Simulation summary

Task: estimate the HSE12s result for PdAg4Sn [C2/m].
Answer: calculated bandgap energy 0.00 eV

Task: estimate the HISS result for Y5SnSe4 (1 0 0) [I4/m] (18.3 Å slab).
Answer: work function φ 2.72 eV

Task: estimate the HSE06 result for the neutral point defect Mg_i in MgLa2Au3Ga4 [P-4m2] (30-atom cell, μi = μi(pure element)) (remark: doubtful: it includes the strain energy of another functional's geometry).
Answer: E_form 2.02 eV

Task: estimate the LDA result for the neutral point defect V_Si (site 2 of 2) in a sheet of silicon diarsenide (SiAs2) (48 atoms/cell).
Answer: electron affinity χ 4.93 eV